With PBE0-D3(BJ), we obtain for the gas-phase reaction MnCp(CO)2(thf) → MnCp(CO)2 + THF (thf: tetrahydrofuran) a r(Mn-O), leaving ligand, reactant geometry of 2.079 angstrom, a summed Wiberg-Mayer bond order to the departing ligand of 0.25, a compliance-based force constant of the bond that breaks of 108 N/m, a Q_Bader(L), L = leaving ligand, reactant geometry of 0.06 e and a De (frozen fragment geometries) of 121 kJ mol⁻¹.
Calculations on the gas-phase reaction Mn(dmamp)2 → Mn(dmamp) + dmamp (dmamp: 1-dimethylamino-2-methyl-2-propoxo) with PBE0-D3(BJ) yield a r(Mn-O), leaving ligand, reactant geometry of 1.911 angstrom, a r(Mn-N), leaving ligand, reactant geometry of 2.328 angstrom, a summed Wiberg-Mayer bond order to the departing ligand of 0.63, a Q_Bader(L), L = leaving ligand, reactant geometry of -0.71 e and a De (frozen fragment geometries) of 450 kJ mol⁻¹.